Calculated properties

We ran r2SCAN meta-GGA on CrNi14Rh (Amm2) and found that its total magnetic moment per atom is 0.81 μ_B/atom.